{"compound": "Mn5FeSn2", "space_group": "Amm2", "system": "at 5 GPa", "method": "AM05", "net moment [μB/atom]": 1.19}
{"compound": "TiSSe", "space_group": "P3m1", "method": "rev-vdW-DF2", "bulk modulus [GPa]": 38}